First-principles data

compound; system; method; remark; NQCC C_Q for ¹⁷O [MHz]
InGaZnO₄ (amorphous, quench rate = 270 K/ps); O atom (bonded to 1 In, 1 Ga and 2 Zn at 1.92 to 2.36 Å), pristine, quenched model 7; LAK on r²SCAN geometries; "such values missed their lab check; a learned potential made the glass"; 3.38